* cubic ZrNbFe4 (space group F-43m): DFT (PBE) ΔEf -0.20 eV/atom